TiCl4/anatase TiO2(001) adsorption system with a bare substrate, coverage 0.78 per nm², reacted: split into TiCl2 (on O) and 2 × Cl (on Ti), 2 Ti-Cl bonds opened | r2SCAN+rVV10 (remark: not checked against measurements; the real surface's reconstruction is left out; other products may be lower) | reactive adsorption energy from the gas (negative if exothermic): -3.98 eV